DFT results

crystal; space group; system; method; remark; result
Mg3Zn2S5; R-3m; -; MACE-MPA-0 (machine-learned potential); without LO-TO splitting; highest zone-center phonon frequency 381 cm⁻¹
TaTiGe; P-62m; -; r²SCAN; doubtful: the average over energy may be far from the value at the Fermi level itself, and can even change the other way; density of states within about 0.2 eV of the Fermi level 0.706 states/eV per atom
Ag2ZnSiSe4; I-42m; lattice parameters set to Ag2ZnSiS4 values; r2SCAN+D3(BJ)-ATM; -; theoretical band gap 1.4 eV
LaTiBiO6; P312; -; r²SCAN; -; volume 14 Å³ per atom
Hg6S3Se2Te; P3m1; -; MACE-MPA-0 (machine-learned potential); -; "shear modulus (Hill average) 13.03 GPa; Young's modulus (Hill average) 35.37 GPa; elastic constant C11 58.72 GPa; elastic constant C12 34.48 GPa; elastic constant C13 28.67 GPa; elastic constant C33 69.15 GPa"
BaS2; I4/mcm; -; r²SCAN; -; formation energy -1.7 eV per atom
LaCoSb2; P4/nmm; -; HSE; -; theoretical band gap 0.0 eV
BaCa2ZnO4; Cmmm; -; PBEsol+U; -; mean electron effective mass 0.65 electron masses
Rb3Ag2I5; Immm; -; MGGAC; -; theoretical band gap 3.4 eV
TiRh2Al; Fm-3m; -; HSE; without LO-TO splitting; highest zone-center phonon frequency 310 cm⁻¹
WPt2Cu; P4/mmm; +1.5% biaxial strain in the (100) plane; r²SCAN; -; lowest optical phonon at the zone centre (negative if imaginary) 93.02 cm⁻¹
MgY2Ni2; Immm; external pressure of 1.5 GPa; r²SCAN; -; theoretical band gap 0.0 eV
NbCo2Ti; Fm-3m; -; SevenNet-0 (machine-learned potential); -; volume 14 Å³ per atom
Mg2ZrO4; Imma; -; SevenNet-0 (machine-learned potential); -; volume 12 Å³ per atom
Ag2ScBSe4; I-4; -; HSE; -; mean electron effective mass 1.02 electron masses
HfPtAuCu; I-4m2; -; DFT-LDA; -; "density of states within about 0.2 eV of the Fermi level 0.570 states/eV per atom; mean Fermi velocity 2.238 10⁵ m/s"
Sr2BiH2; I4/mmm; -; AM05; -; density of states within about 0.2 eV of the Fermi level 0.159 states/eV per atom
ZnAl2O4 spinel; -; -2.25% uniaxial deformation along [111], cell otherwise fixed; optB86b-vdW; -; "energy relative to the unstrained cell 6.310 meV/atom; uniaxial stress, positive in tension -8.954 GPa"
KZn2BO3Cl2; R32; +1.5% biaxial strain in (0001), no Poisson relaxation; HSE; -; "theoretical smallest direct gap 5.847 eV; energy relative to the unstrained cell 3.828 meV/atom; mean in-plane stress, positive in tension 1.887 GPa"
InAl3PAs3; Pmm2; uniaxial strain ε = -1% along [010]; GFN1-xTB (tight binding); -; "energy relative to the unstrained cell 0.423 meV/atom; uniaxial stress, positive in tension -0.606 GPa"
vacancy-ordered double perovskite Cs2SnBr6; Fm-3m; -; r²SCAN; -; "lowest optical phonon at the zone centre (negative if imaginary) 33.16 cm⁻¹; mean electronic relative permittivity 3.194; long-wavelength refractive index (mean over directions) 1.787; birefringence (extraordinary less ordinary index) 0.000"
Ta8Ir; I4/mmm; on the lattice of V8Ir; rev-vdW-DF2; -; density of states within about 0.2 eV of the Fermi level 0.514 states/eV per atom
LiNbO3-type ZnGeO3; R3c; +3.6% shear strain between [1-100] and [11-20]; r²SCAN; without LO-TO splitting; highest zone-center phonon frequency 754 cm⁻¹
Pt4Cu; I4/m; -; MACE-MPA-0 (machine-learned potential); -; lowest optical phonon at the zone centre (negative if imaginary) 82.43 cm⁻¹
CsTl2NbSe4; I-42m; -; GGA-PBEsol; -; volume 33 Å³ per atom
CaCdCu4; F-43m; -; GGA-PBEsol; -; "density of states within about 0.2 eV of the Fermi level 0.589 states/eV per atom; shear modulus (Hill average) 39.35 GPa; Young's modulus (Hill average) 104.1 GPa; elastic constant C11 142.2 GPa; elastic constant C12 75.90 GPa; elastic constant C44 44.10 GPa"
Na3HF2; Immm; -; AFQMC; -; cohesive energy 3.315 eV/atom
In3Ga4P4As3; R3m; -; B3LYP; -; theoretical smallest direct gap 1.154 eV
LaNi3Cu2; P6/mmm; -; GGA-PBEsol; -; density of states within about 0.4 eV of the Fermi level 0.674 states/eV per atom
Nb4Ru; Fmmm; -; GGA-PBEsol; -; lowest optical phonon at the zone centre (negative if imaginary) 82.28 cm⁻¹
CdPt2Si2; C2/m; -; r2SCAN+rVV10; -; formation energy -0.5 eV per atom
Ga4AlAs5; I-4m2; -; EV93; -; mean electron effective mass 0.08 electron masses